First-principles data

Ba2TiSnO6 (Fm-3m), at 6 GPa by DFT (PBEsol) -> lowest optical phonon at the zone centre (negative if imaginary) 131.3 cm⁻¹
H2PbAlO2F3 (P-1), +1.2% biaxial strain in the (001) plane by CHGNet 0.3.0 (machine-learned potential) -> energy relative to the unstrained cell 0.785 meV/atom, mean in-plane stress, positive in tension 0.902 GPa
KNaBeF4 (P63) by DFT (r2SCAN) -> volume 15.0 Å³/atom
rhombohedral Mg2Zn5STe6 (R3m, #160) by DFT (PBE) -> calculated band gap 0.69 eV